Computed values

With vdW-DF-C09, we obtain for Ni6TiSi3Ge (space group Amm2) (remark: doubtful: it includes the strain energy of another functional's geometry) an energy of mixing from Ni6TiGe4 and Ni6TiSi4 in the P-6m2 structure of -6.583 meV/atom.